Computed values

Formula  Symmetry  Case  Theory  Remark  Result
hexagonal Ba3Ir(CN)3  P6_3/m, no. 176  holes in the valence band  r²SCAN + spin-orbit coupling  The undoped crystal's own electrons and holes change the coefficient by 10 μV/K or more up to 10¹⁸ per cm³ at 600 K and up to 10¹⁹ at 900 K, and the second set's often at heavier doping and lower temperature too. Those values, of which some even have their sign reversed, hang on the gap, and on giving electrons and holes the same relaxation time. r2SCAN usually makes a gap too narrow. HSE06 gives these bands a gap of 1.15 eV  S (600 K, doping 1e+18 cm⁻³) 574 μV K⁻¹; S (600 K, doping 1e+19 cm⁻³) 531 μV K⁻¹; S (600 K, doping 1e+20 cm⁻³) 334 μV K⁻¹; S (600 K, doping 1e+21 cm⁻³) 132 μV K⁻¹
Ba2Sr2Bi2Se  I4/mmm  -  r²SCAN+rVV10  has imaginary modes  softest phonon mode frequency (negative if unstable) -44 cm^-1; high-frequency edge of the phonon DOS 266 cm^-1; ω_LO,max at Γ 266 cm^-1
orthorhombic perovskite CaCrO3  -  -  r²SCAN+U and PBEsol+U  -  ε(0) 46.3
rhombohedral Zn2FeSbO6  R3, no. 146  -  r²SCAN+U  -  vibrational Helmholtz free energy at 50 K 65 meV/atom; vibrational Helmholtz free energy at 100 K 64 meV/atom; vibrational Helmholtz free energy at 200 K 55 meV/atom; vibrational Helmholtz free energy at 298 K 39 meV/atom; vibrational Helmholtz free energy at 600 K -47 meV/atom; vibrational Helmholtz free energy at 1000 K -217 meV/atom